[HSE06] Cu2GaFeO4 (P-6m2), +2.25% shear strain between [1-100] and [0001]: maximum site-projected spin moment = 4.171 μB, strain energy = 0.458 meV/atom, shear stress σs = 0.584 GPa
[HSE06] LaNiO2 (R-3m), on the lattice of GdNiO2: maximum site-projected spin moment = 0.930 μB
[HSE06] Sr2CrF6 (Cmce): maximum site-projected spin moment = 3.703 μB
[r2SCAN] CsTiSe2 (C2/c), -1% biaxial strain in the (100) plane: maximum site-projected spin moment = 0.877 μB, strain energy = 1.005 meV/atom, avg. in-plane stress (+ = tension) = -0.374 GPa
[r2SCAN] CaV2Se4 (Pnma) (remark: doubtful: two programs disagree under PBEsol): maximum site-projected spin moment = 2.046 μB
[vdW-DF2] TlCdCrBr6 (P312), in the TlCdCrCl6 lattice: maximum site-projected spin moment = 2.808 μB
[BEEF-vdW] Nb3Co8Pt (P3m1), at 12 GPa: maximum site-projected spin moment = 0.674 μB
[AM05] MgCdCoAs2O8 (P1), ε_biax = +0.8% in the (001) plane: maximum site-projected spin moment = 2.581 μB
[PBEsol+U+D4] Na2PuCl6 (C2/m): maximum site-projected spin moment = 4.006 μB
[PBE0-1/3] Cu4FeSi2S7 (C2) (remark: not the ground state): maximum site-projected spin moment = 3.588 μB
[HSE06] TiMoVO6 (P-31c), on the lattice of TiMoTaO6: maximum site-projected spin moment = 1.804 μB
[PBEsol] MnTcF6 (Fm-3m), collinear AFM, moments changing sign from one (001) plane to the next: maximum site-projected spin moment = 4.478 μB, energy difference ΔE with respect to the ferromagnetically initialised state = 11.93 meV per Mn atom